Simulation summary

## Pt diffusion along the symmetrical [1-10] tilt boundary (Σ = 3, (111) boundary plane) in face-centred cubic Cu
RPBE results
remark: the same calculation in r2SCAN missed its lab check
E_segr vs the solute in its ground-state site in bulk Cu (<0 = bound): 0.01 eV

## N diffusion along the coincidence interface of Cu(111) with N-terminated TiN(111), 4:3 coincidence cell, rotation angle 30°, TiN strained by -2.4% and -2.4%
RPBE results
remark: the same calculation in r2SCAN missed its lab check; an idealized interface
E_segr vs the solute in its ground-state site in bulk Cu (<0 = bound): -0.11 eV

## Ta migration along the coincidence-lattice interface of Cu(111) with Si-terminated 3C-SiC(111), 13:9 coincidence cell, rotation angle 13.9°, SiC strained by -1.4% and -1.4%
GGA-PBEsol results
remark: the same calculation in r2SCAN missed its lab check; an idealized interface
E_segr vs the solute in its ground-state site in bulk Cu (<0 = bound): -1.03 eV

## diffusion of Pd along the Cu(111)–TaN(0001) coincidence boundary, with N-terminated WC-type TaN, 4:3 coincidence cell, rotation angle 30°, TaN strained by -0.6% and -0.6%
GGA-PBEsol results
remark: the same calculation in r2SCAN missed its lab check; an idealized interface
E_segr vs the solute in its ground-state site in bulk Cu (<0 = bound): -0.03 eV